formula	symmetry	system	theory	result
TiPu<sub>2</sub>Tl<sub>3</sub>Te<sub>6</sub>	C2/m	-	r2SCAN+rVV10	average electron effective mass 9.10 m0
Zn<sub>4</sub>AuY<sub>5</sub>	P4/mmm	-	r²SCAN	Fermi-level DOS including spin-orbit effects 0.82 per eV per atom
Sr3ScIn12	P4/mmm	-	r²SCAN	hyperbolic bandwidth 0.00 eV; mean ε2 over 800–2500 nm (interband only, no Drude term) 58
Nb<sub>2</sub>CBi<sub>2</sub>	R-3m	-	r2SCAN+rVV10	Bi 6p electron count per atom (filled states) 3.2; occupied Bi 6p band centre relative to E<sub>F</sub> -2.96 eV
IrNiHf<sub>4</sub>	I422	-	r²SCAN	formation energy per atom -0.53 eV/atom
Sn<sub>5</sub>Pt<sub>2</sub>	R-3m	recoil-free γ-ray resonance absorption by tin-119	r²SCAN	mean IS (vs. CaSnO<sub>3</sub> or SnO<sub>2</sub>) 2.23 mm/s
Ga<sub>4</sub>ZnSc<sub>5</sub>	P4/mmm	-	r²SCAN	3d-projected local density of states at the Fermi level per eV per scandium atom 0.74; 3d-projected local density of states at the Fermi level per eV per zinc atom 0.018; 4s-projected local density of states at the Fermi level per eV per gallium atom 0.025; 4p-projected local density of states at the Fermi level per eV per gallium atom 0.14
ZrHf<sub>3</sub>Sb<sub>2</sub>P<sub>2</sub>	P3m1	-	r²SCAN	C11 192 GPa; C12 79.1 GPa; C13 96.2 GPa; C33 217 GPa; C44 118 GPa; C14 0.6 GPa
TiGeAs	P4/nmm	-	r²SCAN	avg. Bader charge (Ti) 1.42 e; avg. Bader charge (Ge) -0.50 e; avg. Bader charge (As) -0.92 e
CoCuBr<sub>4</sub>	I-4	-	HSE	calculated E<sub>g</sub>^dir 1.93 eV
La2MgNi2Al3	Cm	-	r²SCAN	intensity reflection coefficient at 450 nm 54 %; intensity reflection coefficient at 550 nm 57 %; intensity reflection coefficient at 633 nm 55 %; intensity reflection coefficient at 650 nm 55 %
spinel MgRh2O4	Fd-3m	-	r²SCAN	average electron effective mass 0.67 m0
Ni<sub>6</sub>ZrSi<sub>4</sub>	P-6m2	-	r²SCAN	Zr 4d electron count per atom (filled states) 3.2; occupied Zr 4d band centre relative to E<sub>F</sub> -2.88 eV; Ni 3d electron count per atom (filled states) 8.9; occupied Ni 3d band centre relative to E<sub>F</sub> -2.61 eV; Si 3p electron count per atom (filled states) 3.1; occupied Si 3p band centre relative to E<sub>F</sub> -4.61 eV
Ag1 Nb2 S4 Sn1	P-3m1	-	r²SCAN	4d-projected local density of states at the Fermi level per eV per silver atom 0.005; 5s-projected local density of states at the Fermi level per eV per tin atom 0.090; 5p-projected local density of states at the Fermi level per eV per tin atom 0.27; 4d-projected local density of states at the Fermi level per eV per niobium atom 0.52; 3p-projected local density of states at the Fermi level per eV per sulfur atom 0.068
MoAlGe	P3212	-	r²SCAN	volume-normalised absorption cross-section of a small spherical particle in water over 400–700 nm 7.8 μm²/μm³; volume-normalised absorption cross-section of a small spherical particle in water over 700–1350 nm 3.8 μm²/μm³
CuSrCsBr<sub>4</sub>	P2<sub>1</sub>/m	-	r2SCAN+rVV10	avg. Bader charge (Cs) 0.85 e; avg. Bader charge (Sr) 1.60 e; avg. Bader charge (Cu) 0.48 e; avg. Bader charge (Br) -0.73 e
IrCaAs	P2<sub>1</sub>3	-	r²SCAN	Ir 5d electron count per atom (filled states) 8.3; occupied Ir 5d band centre relative to E<sub>F</sub> -2.59 eV; As 4s electron count per atom (filled states) 1.7; occupied As 4s band centre relative to E<sub>F</sub> -11.99 eV; As 4p electron count per atom (filled states) 3.9; occupied As 4p band centre relative to E<sub>F</sub> -4.18 eV
Au<sub>2</sub>SrS<sub>4</sub>	I4<sub>1</sub>/a	-	r²SCAN	avg. Bader charge (Sr) 1.56 e; avg. Bader charge (Au) 0.43 e; avg. Bader charge (S) -0.61 e
Pd<sub>3</sub>CuO<sub>6</sub>	R3	-	r²SCAN	volume per atom 10.8 Å^3/atom
VKCsCl<sub>6</sub>	Cm	-	HSE	size of the largest magnetic moment inside any vanadium atomic sphere 0.95 μB
RuRhSrO<sub>6</sub>	P312	-	r²SCAN	avg. Bader charge (Sr) 1.72 e; avg. Bader charge (Rh) 1.76 e; avg. Bader charge (Ru) 2.19 e; avg. Bader charge (O) -0.94 e
Re<sub>2</sub>CaSr<sub>3</sub>N<sub>6</sub>	P-3m1	-	r²SCAN	zz component of the Ca electric-field-gradient tensor in its principal axis system -3.48 ×10²¹ V/m²; Ca-site field-gradient asymmetry parameter 0.00; abs(C<sub>Q</sub>) for Ca 3.44 MHz; highest nuclear quadrupole resonance frequency of calcium 0.736 MHz; zz component of the Re electric-field-gradient tensor in its principal axis system 60.6 ×10²¹ V/m²; Re-site field-gradient asymmetry parameter 0.00
InPt<sub>4</sub>La<sub>2</sub>Si<sub>3</sub>	P-4m2	-	r²SCAN	Fermi-level DOS including spin-orbit effects 0.48 per eV per atom
Sr8Mg	I4/mmm	-	r²SCAN	zz component of the Mg electric-field-gradient tensor in its principal axis system -0.01 ×10²¹ V/m²